According to PBEsol ΔSCF on r2SCAN+rVV10 geometries, an F atom (bonded to Hf, and to Al of the surface) of intact adsorbed HfF4 on amorphous Al2O3 with 7.2 OH per nm² (coverage 0.90 per nm²) (remark: not checked against measurements; one small patch, and a learned potential made the glass; the surface is metastable, as it has a lower form; a bond of the surface opens) has a F 1s binding energy minus that of F bonded to Hf in gaseous HfF₄ of -2.42 eV.

At the r2SCAN level, Os on Ru's site at the I1 stacking fault on (0001) in Ru in P63/mmc shows a net atomic charge of Os from Bader analysis, site nearest the fault plane of -0.14 e, a nearest-neighbour distance of Os at the site closest to the fault plane of 2.674 Å, a Bader charge of Os far from the fault of -0.11 e, a dNN(Os) far from the fault of 2.638 Å and a ΔV_rel at a site remote from the fault plane of 0.5 Å^3.